Task: estimate the r2SCAN+rVV10 result for (Mg, V)-codoped AlN in the rocksalt structure (25% and 12.5% of cation sites, respectively) (no applied stress, one SQS realization with cell contents Al₃₀Mg₁₂V₆N₄₈).
Answer: average Bader charge of Al 2.53 e, average Bader charge of V 2.02 e, average Bader charge of Mg 1.71 e and average Bader charge of N -2.26 e

Q: What does r2SCAN+rVV10 give for Al₀.₇₅Sc₀.₂₅N in the flat-layer P6_3/mmc-type hexagonal structure (planarity imposed), cation sites 6.25% occupied by Si and 2.08% vacant for charge neutrality (on a wurtzite-phase (0001) template at -2% epitaxial strain, single quasirandom Al₃₂Sc₁₂Si₃N₄₈ supercell)?
A: The average Bader charge of Al is 2.52 e, the average Bader charge of Sc is 1.85 e, the average Bader charge of Si is 3.16 e and the average Bader charge of N is -2.34 e.

Task: estimate the r2SCAN+rVV10 result for layered hexagonal (held flat) AlN with Zn on 16.7% of the cation sites and Hf on 16.7% of the cation sites (clamped to the wurtzite phase's (0001) plane at -3% biaxial strain, one quasi-random Al32Zn8Hf8N48 cell).
Answer: average Bader charge of Al 2.50 e, average Bader charge of Zn 1.05 e, average Bader charge of Hf 2.33 e and average Bader charge of N -2.23 e

Q: What does r2SCAN+rVV10 give for Al₀.₇₅Sc₀.₂₅N:Zn,Zr (8.33 and 8.33 cat%, respectively), layered hexagonal structure with the layers fixed flat (no applied stress, one SQS realization with cell contents Al₂₈Sc₁₂Zr₄Zn₄N₄₈)?
A: The average Bader charge of Al is 2.51 e, the average Bader charge of Zr is 2.32 e, the average Bader charge of Sc is 1.89 e, the average Bader charge of Zn is 1.11 e and the average Bader charge of N is -2.22 e.